DFT results

When orthorhombic SrCa₂Fe₂O₅ [Immm, no. 71] is calculated with r2SCAN, the magnetic moment per atom is 0.00 μ_B/atom. We ran HSE06 on orthorhombic Hf₂VTiO₈ [C222, no. 21] and found that its magnetic moment per atom is 0.08 μ_B/atom. We ran PBE on tetragonal SnNiPF [P4/mmm, no. 123] and found that its magnetic moment per atom is 0.19 μ_B/atom. When HfFe2 [Fd-3m] is calculated with PBE, the magnetic moment per atom is 0.99 μ_B/atom. Measurements on HfFe2 (Fd-3m) find a saturation moment per atom of 0.973 μB (MgCu2 type). We ran PBEsol on tetragonal La₂PtVO₆ [P4/mmm, no. 123] and found that its magnetic moment per atom is 0.19 μ_B/atom. We ran HSE06 on rhombohedral CdCu₃SnSiO₈ [R3m, no. 160] and found that its magnetic moment per atom is 0.21 μ_B/atom. When TiTaO4 [P-4m2] (at 12 GPa) is calculated with r2SCAN, the magnetic moment per atom is 0.16 μ_B/atom. We ran r2SCAN on cubic NaTl₂FeF₆ [Fm3̄m, no. 225] and found that its magnetic moment per atom is 0.50 μ_B/atom. We ran r2SCAN on rhombohedral Zn₃TlCrO₆ [R3m, no. 160] and found that its magnetic moment per atom is 0.27 μ_B/atom. We ran LDA on Ru4GeSi [P-6m2] and found that its magnetic moment per atom is 0.00 μ_B/atom. We ran PBE+U on Na2PdCrF7 [Imma] and found that its magnetic moment per atom is 0.09 μ_B/atom. We ran PBE on orthorhombic NaCoF₄ [Cmmm, no. 65] (-1.5% biaxial strain in (001), no Poisson relaxation) and found that its magnetic moment per atom is 0.67 μ_B/atom.